With transition-state theory on rev-vdW-DF2//r²SCAN+rVV10 (no better than guessing on published processes), we obtain for the initial uptake of HfCl4 with no inhibitor on wurtzite CoO(0001) with 5.7 bridging OH per nm² (a model of cobalt's native oxide) versus amorphous SiO2 with 4.1 OH per nm² (P_prec = 10 Pa) (remark: this method missed its lab check on sticking probabilities; first steps on ideal surfaces, not a film's selectivity; one patch of a glass that a learned potential made; the slab has a lower form; this approach missed its lab check on selectivity; this method nearly closes the oxide's gap; uptake on oxidised Co may be too high) a log10 of the uptake rate on oxidised Co over that on SiO2 (150 °C) of 0.1, a log10 of the uptake rate on oxidised Co over that on SiO2 (250 °C) of 0.4 and a log10 of the uptake rate on oxidised Co over that on SiO2 (350 °C) of 1.0.